{"formula": "Sc₄Ru₂PdIn", "sg": "R3̄m", "xc": "r²SCAN", "unscreened plasma energy of free electrons [eV]": 3.83, "least unscreened plasma energy over polarisations [eV]": 3.63, "lowest plasmon [eV]": 13.03, "sunlight absorbed by an opaque piece [%]": 42, "daylight through a 10 nm film [%]": 33, "width of hyperbolic range [eV]": 0.00}
{"formula": "K2ScIO6", "sg": "R-3m", "xc": "HSE06", "theoretical least direct gap [eV]": 3.90, "theoretical band gap with spin-orbit coupling [eV]": 3.91, "theoretical least direct gap with spin-orbit coupling [eV]": 3.91}
{"formula": "AgPbPuO5", "sg": "C2/c", "xc": "r²SCAN", "electron effective mass [electron masses]": 5.70}
{"formula": "Y2Ni5Si4", "sg": "Fmmm", "xc": "r²SCAN", "resistivity times mean free path along worst axis [×10⁻¹⁶ Ω m²]": 15.3}
{"formula": "Mg2MnRh3", "sg": "Cmmm", "xc": "r²SCAN", "theoretical band gap [eV]": 0.00}
{"formula": "Ba₂PdInO₆", "sg": "Fm3̄m", "xc": "r²SCAN", "log moment slope with log volume": 0.15, "hydrostatic bulk modulus [GPa]": 144}
{"formula": "C₈H₇CuF₃N₄O₄S", "sg": "Cc", "xc": "r2SCAN+rVV10", "nearest neighbours (Cu–O) [Å]": 1.90}
{"formula": "Cs₂NpBr₄Cl₂", "sg": "C2/m", "xc": "r2SCAN+U", "formation energy [eV per atom]": -2.04}